DFT results

ωB97M-V//ωB97X-D3(BJ) gives the gas-phase dissociation ZrCl3(NH2)⁻ → ZrCl3⁻ + NH2 (remark: not checked against measurements; a ground state's spin is unsure) a dissociation energy at 0 K of 3.92 eV.